First-principles data

[r2SCAN] MoW in Amm2: dimensionless electron–phonon coupling λel-ph = 0.329, electron mean free path at 300 K = 15.33 nm
[rVV10] Mg4IrRhSn2 in P-6m2: N(E) within ~0.2 eV of EF = 0.442 states/eV per atom
[r2SCAN] MoTi in #65: N(E) within ~0.2 eV of EF = 1.125 states/eV per atom, mean Fermi velocity ⟨vF⟩ = 4.563 10⁵ m/s
[HSE06] MgCaPH in #166, biaxial ε∥ = -1%, (11-20) plane: computed electronic band gap = 2.01 eV
[DD-r2SCANH] SnCdNa2Te4 in #82: computed electronic band gap = 2.46 eV
[LDA] Cd2HgS2Se in #160: formation enthalpy = -0.50 eV/atom
[HSE06] Zn3Cd3SeTe5 in #156, uniaxially strained by +1% along [0001]: computed electronic band gap = 1.14 eV
[PET-OMat-S (machine-learned potential)] RhRuZrAg in #216 (remark: without LO-TO splitting): highest optical phonon frequency at Γ = 169 1/cm
[r2SCAN] CuAg2 in #123: formation enthalpy = 0.09 eV/atom
[PBEsol] Ga3In4P3As4 in #160, uniaxially strained by -3% along [0001]: lowest q = 0 optical phonon frequency ν_opt (minus sign if imaginary) = 28.68 1/cm
[PET-MAD-S 1.6 (machine-learned potential)] LiScS2 in #156: formation enthalpy = -2.03 eV/atom
[PBEsol] LiNbO3-type magnesium titanate in #161: CBM effective mass = 1.82 m_0
[PBEsol] Hg2Zn3S4Se in R3m: single-crystal elastic constant C44 = 20.43 GPa, Hill-averaged Poisson ratio = 0.342, polycrystalline P-wave velocity = 3.992 km/s, isotropic aggregate VS = 1.954 km/s, elastic-constant Debye temperature TD = 232.8 K
[SevenNet-0+D3(BJ) (machine-learned potential)] Na2CsSbO4 in #121: average volume per atom = 18.3 Å^3/atom
[HSE06] ScYGe2O7 in #5, biaxial ε∥ = -0.8%, (001) plane: computed minimum direct energy gap = 6.073 eV, E_strained − E_unstrained = 1.080 meV atom⁻¹, average in-plane stress (σxx + σyy)/2 (tensile > 0) = -1.671 GPa
[HSE06] GaAl2B2P5 in Imm2, on the lattice of GaAl2B2As5: computed minimum direct energy gap = 1.505 eV